formula & symmetry & functional & result \\
\hline
Al2S3 & I41md & DFT-PBEsol & Γ-point frequency of the computational cell's topmost phonon branch 534.2 cm^-1 \\
NZnZr$_{2}$ & C2/m & PET-OMat-S (machine-learned potential) & Γ-point frequency of the computational cell's topmost phonon branch 506.8 cm^-1 \\
Nb$_{2}$O$_{6}$Sr & Pbam & DFT-HSE06 & Γ-point frequency of the computational cell's topmost phonon branch 892.1 cm^-1 \\
Hf$_{3}$Si$_{2}$V & Cmmm & MACE-MPA-0 (machine-learned potential) & Γ-point frequency of the computational cell's topmost phonon branch 310.2 cm^-1 \\
PdPtAg2 & F222 & EAM (force field) & Γ-point frequency of the computational cell's topmost phonon branch 208.5 cm^-1; E$_{mix}$ (ref. PdAg and PtAg, both I41/amd) 34.66 meV per atom \\
cubic BaF2 & Fm-3m & PET-MAD-S 1.6+D3(BJ) (machine-learned potential) & Γ-point frequency of the computational cell's topmost phonon branch 320.6 cm^-1 \\
Al$_{2}$Br$_{4}$HgSn & C2/m & PET-MAD-S 1.6 (machine-learned potential) & Γ-point frequency of the computational cell's topmost phonon branch 361.1 cm^-1 \\
RbCs3KF5 & Cm & DFT-r2SCAN & Γ-point frequency of the computational cell's topmost phonon branch 225.3 cm^-1; E$_{mix}$ (ref. RbK$_{4}$F$_{5}$ and RbCs$_{4}$F$_{5}$, both C2/m) 11.68 meV per atom \\
BrCl$_{2}$HfI & Pc & r²SCAN+D3(BJ) & Γ-point frequency of the computational cell's topmost phonon branch 298.8 cm^-1; E$_{mix}$ (ref. HfCl$_{2}$Br$_{2}$ and HfCl$_{2}$I$_{2}$, both P2/c) 3.595 meV per atom \\
CuPdPt$_{2}$ & P4/mmm & HISS & Γ-point frequency of the computational cell's topmost phonon branch 241.8 cm^-1 \\
Au$_{4}$Bi$_{3}$Pb$_{4}$Sb & P-43m & DFT-HSE06 & Γ-point frequency of the computational cell's topmost phonon branch 109.5 cm^-1; E$_{mix}$ (ref. AuPbSb and AuPbBi, both F-43m) -0.472 meV per atom \\
LiNi$_{2}$ & P-3m1 & PET-OMat-S (machine-learned potential) & Γ-point frequency of the computational cell's topmost phonon branch 562.6 cm^-1 \\